Calculated properties

bare GaAs(110), etch step PF3(g) → F (on 1 Ga) + PF2 (on 1 As) (PF3 breaking its P-F bond), 1.35 nm² cell by r²SCAN+rVV10 -> fluorine–phosphorus separation in the transition state for the bond that breaks 2.47 angstrom